First-principles data

crystal & space group & case & theory & remark & result \\
\hline
Ga4BSb5 & I-4m2 & - & PET-OMat-S+D3(BJ) (machine-learned potential) & - & elastic constant C44 40.27 GPa; Poisson's ratio (Hill average) 0.268; Vickers hardness (empirical estimate) 4.857 GPa; longitudinal speed of sound in a polycrystal 4.231 km/s; transverse speed of sound in a polycrystal 2.384 km/s; elastic Debye temperature 265.3 K \\
cubic Gd3GaO (gadolinium gallium oxide) & Pm-3m & -3.6% [001] uniaxial strain, lateral dimensions fixed & HSE06 & not the ground state & calculated band gap 0.00 eV \\